Computed values

- amorphous SiO₂ surface carrying 4.1 × 10¹⁴ OH/cm², band of the O-H stretch of hydrogen-bonded OH bonded to Si (2 modes per cell) at the reacting site after the step O-H* + Si(nPr)(OMe)3 → O-Si(nPr)(OMe)2* + MeOH, 1.5 nm² cell: r2SCAN+rVV10 (remark: one small patch, and a learned potential made the glass; the product may have lower forms) mean length of the stretching bonds 0.979 Å, Cartesian force constant between the bond's two atoms (along the bond) 40.8 eV/Å², hydrogen-bond length from H to O 1.74 Å
- low-density amorphous InGaZnO₄ (5.53 g/cm³), O atom (bonded to 2 In and 1 Ga at 1.86 to 2.14 Å), defect-free, quenched sample 6: DFT-r2SCAN (remark: such values missed their lab check; a learned potential made the glass) quadrupole coupling C_Q of ¹⁷O 4.78 MHz, field-gradient asymmetry η 0.49
- non-crystalline HfO₂ with 6.7 surface OH groups per square nanometer, reaction C2H5O* + H* → EtOH at a full inhibitor layer of ethanol (bound by EtOH + OH* → C2H5O* + H2O; 5.9 per nm²), 1.19 nm² cell: r2SCAN+rVV10 (remark: this method missed its lab check on layers' densities and losses; one patch of a glass that a learned potential made) activation barrier 0.56 eV, reaction energy (to the adsorbed products) 0.19 eV, reaction energy (to the separated products) 1.13 eV, desorption energy of the gaseous product 0.94 eV
- Mo at the Σ7 (0001) twist grain boundary in hcp Ru, substituting for Ru 1.1 Å from the boundary plane, one solute atom per 1.33 nm²: DFT-r2SCAN (remark: this method missed its lab check) segregation energy from a substitutional site in bulk Ru (negative if bound) -0.14 eV
- hexagonal tantalum disilicide (P6₂22), random distribution of interstitial oxygen, 5.8 per 100 lattice sites, atoms at rest, averaged over directions: r2SCAN + Kubo-Greenwood on PBEsol geometries (remark: not checked against measurements; the interstitials may not be on their most stable site; another site could change it twofold or more) residual resistivity 203 μΩ cm, residual resistivity per defect concentration 35 μΩ cm per % of sites
- c-silicon, complex of a substitutional zinc dopant and an iron interstitial, charge 0, spin 2, about Cs symmetry, nucleus: Si with 3 Si at 2.34 to 2.35 Å, 1 Zn at 2.43 Å and 1 Fe at 2.74 Å, 2.74 Å from the atom with the most spin: DFT-HSE06 net spin on the atom (in its Voronoi cell) 0.039 electrons, net s spin on the atom (in its PAW sphere) 0.006 electrons, net p spin on the atom (in its PAW sphere) 0.013 electrons, net d spin on the atom (in its PAW sphere) 0.001 electrons